First-principles data

GAM gives a (001) film of ZrAgAl (about 11 Å thick (on the ordered crystal's own axes), with Au for the outermost Ag) a work function of 3.86 eV.

WC gives tetragonal Zr$_{2}$AuAl$_{2}$ (100) [No. 127] (9.8 Å slab) a work function of 3.46 eV.

LDA predicts that D019 Ti$_{3}$Sn (0001) (9.4 Å slab) has a work function of 4.59 eV.

BEEF-vdW gives the (010) surface of Mo6Ag [Fmmm] (8.8 Å film) a work function of 4.69 eV.

HSE predicts that an As atom occupying a Te lattice site (site 1 of 3) in a sheet of W$_{2}$SeTe$_{3}$ (1 in every 18 substituted) (remark: doubtful) has a work function of 4.77 eV.

GGA-PBEsol predicts that monoclinic Y$_{2}$CrMoCSi$_{2}$ (010) [No. 8] (9.3 Å slab) has a work function of 3.85 eV.

HSE predicts that orthorhombic La$_{2}$RhPdGe$_{4}$ (110) [No. 38] (7.7 Å slab) has a work function of 3.66 eV.

HSE predicts that orthorhombic HfCrAl$_{4}$ (001) [No. 51] (13.1 Å slab) has a work function of 4.16 eV.

GGA-PBEsol gives hexagonal TaIrCo (10$\bar{1}$0) [No. 194] (14.6 Å slab) a work function of 3.88 eV.

GGA-PBEsol gives the (100) surface of La4In2O [I4/mmm] (4.9 Å film) a work function of 2.72 eV.

HSE predicts that the (100) surface of BaAu2AgGa [I-4m2] (8.9 Å film) has a work function of 3.40 eV.

LAK predicts that tetragonal TaRuAu (110) [No. 107] (4.7 Å slab) has a work function of 4.75 eV.

r²SCAN gives the (100) surface of Sc2Mn2Ga2C [C2/m] (4.3 Å film) a work function of 3.84 eV.

r²SCAN gives rhombohedral MgHfAs$_{2}$ (10$\bar{1}$0) [No. 166] (6.6 Å slab) a work function of 4.85 eV.

v2-sregTM gives orthorhombic Pd$_{6}$Al$_{5}$ (001) [No. 71] (19.3 Å slab) a work function of 4.79 eV.

HSE gives a thin (100)-oriented layer of Co$_{3}$Ga (about 7 Å thick, with aluminum in place of the outermost gallium) a work function of 4.18 eV.

TM gives tetragonal Pt$_{3}$Ga (101) [No. 140] (11.2 Å slab) a work function of 5.13 eV.

r2SCAN+D3(BJ) predicts that orthorhombic Ti$_{2}$NbGe$_{6}$ (001) [No. 21] (13.5 Å slab) has a work function of 4.12 eV.

HSE predicts that hexagonal NbMnAs (10$\bar{1}$0) [No. 189] (11.1 Å slab) (remark: not the ground state; doubtful) has a work function of 3.92 eV.

GGA-PBEsol gives orthorhombic Pd$_{3}$Au$_{2}$Al (010) [No. 65] (18.6 Å slab) a work function of 5.03 eV.

HSE12 gives tetragonal RuCo$_{2}$Al$_{3}$ (110) [No. 123] (4.1 Å slab) (remark: doubtful: the cells may be in different spin or electronic states, so their differences needn't come from the stated change) a work function of 4.66 eV.

HSE gives hexagonal Mn$_{2}$Fe$_{5}$Co (11$\bar{2}$0) [No. 187] (4.9 Å slab) (remark: doubtful: the cells may differ in a second way, such as a distortion that only some of them made, so their differences needn't come from the stated change) a work function of 3.68 eV.

BEEF-vdW gives orthorhombic Ti$_{5}$Nb (010) [No. 38] (9.8 Å slab) a work function of 3.53 eV.

GGA-PBEsol gives monoclinic Sr$_{5}$Sn$_{2}$ (001) [No. 15] (8.4 Å slab) a work function of 2.96 eV.